At the PBEsol level, Sc4ZrNi5 (space group P4/mmm) shows a mean density of states in a window of roughly ±0.2 eV centred on E$_{F}$ of 0.807 states/eV per atom.
At the r²SCAN+SOC level, a (010)-oriented surface of InZrSb$_{2}$ (space group No. 38) (7.9 Å slab) shows a mean density of states in a window of roughly ±0.2 eV centred on E$_{F}$ of 0.401 states/eV per atom.
At the HISS level, a (100)-oriented surface of WP$_{2}$ (space group No. 36) (7.9 Å slab) shows a mean density of states in a window of roughly ±0.2 eV centred on E$_{F}$ of 0.435 states/eV per atom.
According to HSE06, a (100)-oriented surface of SnIn$_{4}$Te$_{5}$ (space group No. 139) (6.6 Å slab) has a mean density of states in a window of roughly ±0.2 eV centred on E$_{F}$ of 0.322 states/eV per atom.
According to PBEsol, a (010)-oriented surface of Ag$_{2}$H$_{2}$F$_{5}$ (space group No. 71) (4.8 Å slab) has a mean density of states in a window of roughly ±0.2 eV centred on E$_{F}$ of 0.609 states/eV per atom.
According to r2SCAN, a (11$\bar{2}$0)-oriented surface of Nb$_{2}$TaTiC$_{3}$ (space group No. 160) (7.8 Å slab) has a mean density of states in a window of roughly ±0.2 eV centred on E$_{F}$ of 0.547 states/eV per atom.
At the HSE12s level, AlIr$_{2}$Mg$_{2}$ (space group No. 71) shows a mean density of states in a window of roughly ±0.2 eV centred on E$_{F}$ of 0.250 states/eV per atom.
According to HSE06, a (110) film of GaMg$_{4}$Ba$_{5}$ (≈9-Å-thick layer, film plane {110} in the underlying cubic frame, outermost Ga exchanged for Al) has a mean density of states in a window of roughly ±0.2 eV centred on E$_{F}$ of 0.844 states/eV per atom.